Calculations on tin-119 Mössbauer spectra of iron tin nitride (Fe₇SnN₂) (P4/mmm, #123) with DFT-r2SCAN yield an isomer shift against CaSnO3 or SnO2 (Sn) of 1.95 mm/s, a quadrupole splitting (Sn) of -0.27 mm/s, a field gradient Vzz (Sn) of 3.21 ×10²¹ V/m² and a field gradient's asymmetry (Sn) of 0.00. With DFT-r2SCAN, we obtain for the Y-Rh-Al compound Y₁₀RhAl₃ (P6₃/mmc, #194) a calculated band gap of 0.00 eV. With DFT-HSE06, we obtain for C₁₂H₁₂O₃ (P1̄, #2) a calculated band gap of 3.02 eV. Calculations on Mg2CuAu4 (I4/mmm) with DFT-r2SCAN (remark: metallic, and in good metals electrons carry most of the heat) yield an electronic thermal conductivity by Wiedemann Franz at 300 K (PBEsol) of 110 W/(m K), a bulk over shear modulus of 3.76, a longitudinal sound speed of 3.44 km/s, a transverse sound speed of 1.52 km/s, a mean sound speed of 1.72 km/s, a Debye temperature of 197 K and a minimum lattice thermal conductivity of 0.53 W/(m K).